HSE06-D3(BJ)//r2SCAN+rVV10 gives a neutral P atom on C's site in SiC (4H polytype, (0001̄) face, H-covered) (0.98 nm² cell) (remark: r2SCAN+rVV10 missed its lab check; a state is metallic, and so sensitive to the k-mesh; its electronic state is in doubt) a segregation energy from the fifth atomic layer to the top atomic layer (negative if favourable) of -0.68 eV, a segregation energy from the fifth atomic layer to the third atomic layer (negative if favourable) of -0.16 eV and a segregation energy from the fifth atomic layer to the top atomic layer, with that site's H gone to the gas as ½ H2 (negative if favourable) of -2.56 eV.